First-principles data

[Boltzmann equation in r²SCAN+U, with Mn's mass set to 20] monoclinic Ca5MnO6 (C2/m), temperature: 300, grain: 20, mass of: Mn, mass: 20.0 (remark: without scattering by spins): r2SCAN+U phonon thermal conductivity in the b direction at 300 K from the Boltzmann transport equation with one element's atomic mass changed = 8.86 W/(m K), κL along c at 300 K (r2SCAN+U BTE, modified mass for one element) = 7.13 W/(m K), κl,avg (grain size 20 nm, T = 300 K, BTE/r2SCAN+U, mass of one species changed) = 4.01 W/(m K)
[Boltzmann equation in r²SCAN+U, with Mg's mass set to 40.1] Mg2VO3 (P-3m1), temperature: 300, mass of: Mg, mass: 40.1 (remark: without scattering by spins): r2SCAN+U phonon thermal conductivity in the b direction at 300 K from the Boltzmann transport equation with one element's atomic mass changed = 25.31 W/(m K), κL along c at 300 K (r2SCAN+U BTE, modified mass for one element) = 28.23 W/(m K)
[Boltzmann equation in r²SCAN+U, with Mg's mass set to 300] monoclinic Cu3MgFe2O8 (C2/m), temperature: 300, grain: 20, mass of: Mg, mass: 300.0 (remark: without scattering by electrons or spins): r2SCAN+U phonon thermal conductivity in the b direction at 300 K from the Boltzmann transport equation with one element's atomic mass changed = 12.45 W/(m K), κL along c at 300 K (r2SCAN+U BTE, modified mass for one element) = 11.45 W/(m K), κl,avg (grain size 20 nm, T = 300 K, BTE/r2SCAN+U, mass of one species changed) = 3.89 W/(m K)
[Boltzmann equation in r²SCAN+U, with Li's mass set to 23] orthorhombic LiNi2O4 (Imma), temperature: 300, mass of: Li, mass: 23.0 (remark: without scattering by spins): r2SCAN+U phonon thermal conductivity in the b direction at 300 K from the Boltzmann transport equation with one element's atomic mass changed = 28.08 W/(m K), κL along c at 300 K (r2SCAN+U BTE, modified mass for one element) = 22.30 W/(m K)